{"compound": "CaHgCl2", "space_group": "No. 166", "system": "applied [0001]–[11-20] shear of +2.25%", "method": "r2SCAN", "strain energy per atom [meV/atom]": 0.107, "shearing stress (τ) [GPa]": 0.045}
{"compound": "Sn3S2Se4", "space_group": "No. 156", "system": "uniaxial [0001] strain of +0.5%", "method": "r²SCAN+D3(BJ)", "strain energy per atom [meV/atom]": 0.049, "uniaxial stress (tension positive) [GPa]": 0.131}
{"compound": "TlSbF4", "space_group": "No. 5", "system": "+2% biaxial strain parallel to (001), zero out-of-plane strain", "method": "r2SCAN", "strain energy per atom [meV/atom]": 1.678, "direction-averaged in-plane stress σ_ip (positive for tension) [GPa]": 0.646}
{"compound": "wurtzite CdS", "space_group": "P63mc", "system": "+1.5% uniaxial strain along [1-100]", "method": "r2SCAN", "strain energy per atom [meV/atom]": 0.767, "uniaxial stress (tension positive) [GPa]": 0.740}
{"compound": "ordered Mg0.5Zn0.5O", "space_group": "No. 123", "system": "uniaxial ε_[110] = +3%, ε_⊥ = 0", "method": "BEEF-vdW", "strain energy per atom [meV/atom]": 5.479, "uniaxial stress (tension positive) [GPa]": 5.874}
{"compound": "cubic CdSe", "space_group": "No. 216", "system": "uniaxial ε_[110] = +3%, ε_⊥ = 0", "method": "optB86b-vdW", "strain energy per atom [meV/atom]": 5.656, "uniaxial stress (tension positive) [GPa]": 2.055}
{"compound": "wurtzite ZnSe", "space_group": "No. 186", "system": "biaxial ε_∥ = -1.5%, (10-10) plane", "method": "WC", "strain energy per atom [meV/atom]": 3.326, "direction-averaged in-plane stress σ_ip (positive for tension) [GPa]": -1.591}
{"compound": "tetragonal PtS", "system": "biaxial ε_∥ = -1.6%, (110) plane", "method": "GFN1-xTB (tight binding)", "remark": "doubtful: it relaxed to a cell whose proportions differ from the given one's by over 8%", "strain energy per atom [meV/atom]": 2.841, "direction-averaged in-plane stress σ_ip (positive for tension) [GPa]": -1.531}